First-principles data

Within at 1064 nm, r²SCAN carried to HSE06's gap by Miller's rule, BP4O7N3 (space group Cc) (wavelength: 1064) is found to have a largest phase-matched effective d at 1064 nm of 1.42 pm/V, a phase-matched d²/n³ at 1064 nm of 0.46 pm²/V², a powder's d at 1064 nm of 1.16 pm/V and a largest d for like polarisations at 1064 nm of 1.71 pm/V.